GeSn$_2$N$_4$ [P2$_1$/m], +3% biaxial strain in the (001) plane / PET-OMat-S (machine-learned potential) / mean atomic volume 16.1 Å^3/atom
GeHf3C3Sn [R3m] / DFT (PBEsol) / N(E) within ~0.2 eV of E$_F$ 0.248 states/eV per atom